DFT results

| Compound | System | Method | Remark | Segregation energy from the same sort of site in bulk CuAl2 (negative if bound) at the most stable site [eV] |
|---|---|---|---|---|
| Si substituting for Cu at the Σ5 (310)[001] symmetric tilt grain boundary in θ-CuAl2 | solute coverage of 1.1 nm⁻² | r²SCAN | not checked against measurements; may include another fault beside the boundary; the solute's site lies off the boundary plane | -0.03 |